We ran r2SCAN + T-matrix and Boltzmann transport on the point defect Mo_{Al} in wurtzite AlN (defect conc. 1E20/cm3, q = +1, 2 unpaired e⁻, directional avg., excl. free-carrier scattering) (remark: this method missed its lab check on dopants that give free carriers; the defect's scattering is probably a little low; leaves out scattering by the defect's spin or reorientation) and found that its phonon thermal conductivity degradation (T = 300 K) is 61 % and its 1/κ_defective − 1/κ_pristine at 300 K is 4.6 m K/kW.